Crystal; Space group; Case; Theory; Remark; Orientationally averaged effective hole mass (harmonic average) [m0]
F6KNa2Tl; Fm-3m; -; PBE; -; 1.852
spinel trisilicon tetranitride; -; P = 16 GPa; PBE+D4; doubtful; 0.772
Ga6AlP2As5; R3m; +2% uniaxial strain along [0001], other dimensions held; LDA; -; 0.109
Hf2In2O7; C2/m; -; vdW-DF-cx; doubtful; 2.607
AlInO3; Cm; uniaxial strain ∥ [001]: -2.25%; PW91; doubtful; 5.834
Al2Mg3O6; R3m; biaxially strained by +1.6% in the (0001) plane, cell otherwise fixed; PBE+D3; doubtful; 2.529
ClMg2Sb; P3m1; -; r2SCAN; doubtful; 0.295
AlGaPSb; Pmm2; -; PW91; doubtful: the gap is so narrow that the bands may be inverted; 0.158
AsSSe2Tl3; Cm; uniaxial strain ∥ [001]: +0.8%; PBEsol; -; 0.447
Be4Br3I5; P1; P = 1 GPa; LDA; doubtful; 2.224
AgHgAsS3; Cc; +1% biaxial strain in the (001) plane, other dimensions held; mBJ; -; 1.414
BaSrHfTiO6; P4/mmm; -; optB88-vdW; doubtful; 1.231
N2OSiZr; Cc; -; revPBE; doubtful; 1.966
h-BN; P63/mmc; +3.38% shear strain between [11-20] and [1-100]; rev-vdW-DF2; doubtful; 0.961
GeSi; P3m1; -; GLLB-SC; -; 0.162
Y3TaO7; C2221; -; PBE; -; 1.887